We ran r2SCAN meta-GGA on Ca2BeN2 in I4/mmm and found that its position of the strongest infrared absorption line is 264 1/cm, its IR intensity of the strongest mode is 1881 km/mol per formula unit, its ΣI_IR/V (all modes) is 61.34 km/mol per Å³, its strength of the most intense infrared absorption line normalised to the summed strength of all lines is 42 % and its maximum zone-center phonon frequency without the nonanalytic correction is 1228 1/cm.